With r2SCAN+rVV10, we obtain for the etch step (*O)3SiH + HF(g) + HF(g) → (*O)2SiHF + *OH + HF(g) (HF breaking the Si-O back bond, with a second HF as the proton's relay) on α-cristobalite SiO2(101) with 4.9 Si-H per nm² (1.63 nm² cell) a lower limit for the imaginary reaction-coordinate frequency of the activated complex of 398 cm⁻¹.